Computed values

## CuMg4Pt5 in P4/mmm, (101) surface, film 11.6 angstroms in thickness
HSE06 hybrid DFT results
work function Φ: 3.80 eV

## Ga4N3P, (11-20) film, about 8 Å thick (on the ordered crystal's own axes), with As for the outermost P
r2SCAN meta-GGA results
E_vac − E_VBM: 4.96 eV